DFT results

A neutral In-on-Ga antisite in famatinite-type In3GaAs4 (I-42m) (32-atom cell, from the pure elements) was studied in vdW-DF (remark: doubtful: it includes the strain energy of another functional's geometry), where its formation energy equals 0.66 eV. Within HISS+SOC, monoclinic Na₂TlAs (P2₁/m, #11) is found to have a calculated energy gap of 0.66 eV. tetragonal ordered Hf₀.₅Ti₀.₅O₂ (I4₁md, #109) was studied in r2SCAN+D3(BJ), where its average volume per atom equals 11.4 Å³ per atom. Sc3Se2S2 (C2/m) was studied in mTASK, where its DOS within ~0.2 eV of EF equals 0.266 states/eV per atom. Within r²SCAN, a 2D slab of monoclinic InGa₂Te₂Se (Cm, #8) (1-layer slab) is found to have an ionization potential of 5.32 eV. Within GGA-PBEsol, tetragonal SrRuIrSi₂ (I4̄m2, #119) is found to have a heat of formation of -0.81 eV atom⁻¹. The neutral Zn_Ag defect in tetragonal MgAgZn₂ (I4̄m2, #119) (supercell size: 32 atoms) was studied in r²SCAN, where its DOS within ~0.4 eV of EF equals 0.254 states/eV per atom. Within r2SCAN+rVV10, the (100) surface of orthorhombic ordered CdSe₀.₅Te₀.₅ (Pmn2₁, #31) (slab thickness = 6.7 Å) (remark: doubtful: it includes the strain energy of another functional's geometry) is found to have a surface energy of 0.42 J m⁻². Within GGA-PBEsol, the (110) surface of MnFe4PtNi4 (P4mm) (7.2 Å film) is found to have a calculated energy gap of 0.00 eV. The neutral V_Mg defect (site 1 of 2) in orthorhombic ordered Mg₀.₇₅Cd₀.₂₅F₂ (Cmmm, #65) (supercell size: 24 atoms) was studied in r²SCAN, where its M_tot per cell equals 2 μB and its maximum atom-resolved spin moment equals 0.284 μB. Within r²SCAN, the P_O defect (4-fold site) in orthorhombic yttrium orthoaluminate (dopant: P, 4.17%) is found to have a M_tot per cell of 1 μB and a maximum atom-resolved spin moment of 0.382 μB. Within HSE, tetragonal YSc₄ (I4/m, #87) (remark: doubtful: it includes the strain energy of another functional's geometry) is found to have a heat of formation of 0.10 eV atom⁻¹. The (100) surface of tetragonal TaNb₆ (I4/mmm, #139) (slab thickness = 8.2 Å) was studied in HISS, where its work function equals 3.50 eV. Within HSE, the neutral V_Sb defect (site 3 of 3) in monoclinic ordered GaP₀.₁₂₅As₀.₅Sb₀.₃₇₅ (Cm, #8) (supercell size: 32 atoms) is found to have a calculated HOMO-LUMO gap of 0.000 eV. The (11-20) surface of In4P3As (P3m1) (6.3 Å film) was studied in HISS, where its electron affinity equals 4.00 eV. Within OFR2, the Se_As defect in cubic Cu₃AsS₄ (P4̄3m, #215) (1 out of 4) is found to have a DOS within ~0.4 eV of EF of 0.432 states/eV per atom.